DFT results

[PBEsol on r2SCAN+rVV10 geometries] orthorhombic (Pca2_1) HfO2(001) ferroelectric capacitor with Mo(110) electrodes at zero bias, 8 cation planes thick, bcc Mo strained to fit the film, abrupt single-domain model, polarization counted from cubic fluorite, with 1/2 N added for each outermost cation at its top interface, polarized away from the top interface (remark: not checked against measurements; includes any change in the interface's reconstruction): energy change from the stoichiometric interface (relative to N2 at 0 K, uncorrected) = -1.95 eV per N added